crystal  system  functional  remark  result
clean Si(001)-2×1 whose outermost atomic layer is Sb  neutral S atom on Si's site, cell cross-section 2.36 nm² parallel to the surface  RPBE//r2SCAN+rVV10  r2SCAN+rVV10 missed its lab check; may include the trapping of the dopant's carrier; the dopant has lost some of that site's bonds  segregation energy to the 2nd atomic layer from the 9th (negative = energetically favored) -0.82 eV; segregation energy from layer 9 to layer 4 (between dimer rows), negative if favorable 0.03 eV
biaxially strained (−1.5%) clean Si(001)-(2×1)  neutral Te atom on Si's site, cell cross-section 2.29 nm² parallel to the surface  RPBE//r2SCAN+rVV10  r2SCAN+rVV10 missed its lab check; may include the trapping of the dopant's carrier  segregation energy to the 2nd atomic layer from the 9th (negative = energetically favored) -1.27 eV; energy of the atom in the third layer between the dimer rows relative to the ninth layer -0.59 eV
clean Si(001)-2×1, strained by −3.0% in its plane  neutral N atom on Si's site, 2.22 nm² cell  HSE06-D3(BJ)//r2SCAN+rVV10  r2SCAN+rVV10 missed its lab check; includes a rearrangement of the surface; its electronic state is in doubt; the dopant has lost some of that site's bonds  segregation energy to the 2nd atomic layer from the 9th (negative = energetically favored) -0.86 eV
biaxially strained (+3.0%) clean Si(001)-(2×1)  neutral Sb atom on Si's site, cell cross-section 2.51 nm² parallel to the surface  HSE06-D3(BJ)//r2SCAN+rVV10  r2SCAN+rVV10 missed its lab check; a bare dimer is flat rather than buckled in some state; its electronic state is in doubt; on this stretched face a flat dimer may be lower; the reference has a trapped carrier, so it depends on that one's depth  segregation energy to the 2nd atomic layer from the 9th (negative = energetically favored) -0.41 eV; energy of the atom in the third layer between the dimer rows relative to the ninth layer -0.32 eV; segregation energy from layer 9 to layer 4 (between dimer rows), negative if favorable -0.28 eV; energy of the atom in the fourth layer under a dimer row relative to the ninth layer -0.23 eV; energy change on moving the atom from the ninth to the sixth layer -0.14 eV